InBiO4 [Cmmm], +0.75% biaxial strain in the (001) plane by HISS → calculated minimum direct energy gap 2.126 eV, strain energy 1.235 meV per atom, mean in-plane stress (negative in compression) 2.025 GPa